Simulation summary

ordered Ge0.25Si0.75C (P-43m)
functional: HSE06
calculated minimum vertical gap between the valence and conduction bands: 2.43 eV
calculated band gap including spin-orbit coupling: 2.41 eV

Cr3Nb5Se20 (Pm)
functional: r2SCAN+rVV10
remark: the magnetic order is undecided
magnetic moment per atom: 0.3 μ_B/atom

Hf3NbC4 (Pm-3m)
functional: r²SCAN
crystal density: 11.56 g/cc
energy above the convex hull of competing phases: 9 meV atom⁻¹
crystal binding energy relative to isolated atoms: 7.98 eV per atom
density of states at the Fermi energy: 0.19 per eV per atom

Cu21Mn3Si3O12(PO4)5 (P3)
functional: r²SCAN
cell volume per atom: 12 Å^3/atom

inverse spinel CdIn2S4 (Imma)
functional: r2SCANh
formation enthalpy: -0.8 eV per atom

LiRuAlSi (P4mm)
functional: r²SCAN
shear modulus: 97.8 GPa
Young's modulus (Y): 234 GPa

Sr4PbO6 (R-3c)
functional: r²SCAN
shear modulus: 44 GPa
Young's modulus (Y): 114 GPa

La2Pd6B (R-3m), (10-11)-oriented surface
functional: r²SCAN
workfunction: 3.9 eV

MgTaN2 (I41/amd), (100) surface
functional: r²SCAN
surface formation energy: 1.5 J m-2

Ti2TaMo3Ru (Pnma), compare: mixture
functional: RPBE against the same mixture relaxed again
energy above the competing-phase mixture (RPBE): 43 meV atom⁻¹

Na2CrGe8Te11 (P1), (100) surface
functional: r²SCAN
surface formation energy: 0.2 J m-2

ScTiCo2Si2 (P21/m)
functional: r²SCAN
maximum on-site magnetic moment: 0.89 μB
volume magnetization μ_0M: 0.00 T
absolute spin polarisation at the Fermi level: 3 %
energy change from FM to the most stable non-FM ordering: -18 meV per magnetic atom

NaLaTi2O6 (R32)
functional: r²SCAN
crystal density: 5.10 g/cc
energy above the convex hull of competing phases: 24 meV atom⁻¹
crystal binding energy relative to isolated atoms: 6.45 eV per atom

LaAlN2 (I-42d), (1 0 2)-oriented surface
functional: r²SCAN
surface formation energy: 1.3 J m-2

Pb6Y2HfSn2Te13 (P-1), (1 -1 0)-oriented surface
functional: r2SCAN+rVV10
surface formation energy: 0.4 J m-2

NiIrGe2 (P21/c), (0 1 0)-oriented surface, sites: 2
functional: the study of adsorption in the RPA (on RPBE's orbitals and structures)
energy of on-top H relative to its most favourable other adsorption site in the random phase approximation: 0.18 eV